Computed values

* amorphous InGaZnO4 quenched at 270 K/ps, O atom (neighbours Ga at 1.87 Å (which has 4 O), Ga at 2.04 Å (5 O), Zn at 2.24 Å (5 O), In at 2.25 Å (6 O), Zn at 2.48 Å (3 O); 3.72 Å from the defect) at an O vacancy (charge 0; the missing O was bonded to 1 In and 2 Zn; nearest metals Zn at 1.4 Å, In at 1.7 Å, Zn at 1.8 Å, In at 3.2 Å and Zn at 3.5 Å): HSE06 on r2SCAN geometries (remark: such values missed their lab check; a learned potential made the glass; the structure isn't a minimum in HSE06) C_Q(¹⁷O) 3.88 MHz, electric-field-gradient (EFG) asymmetry η 0.47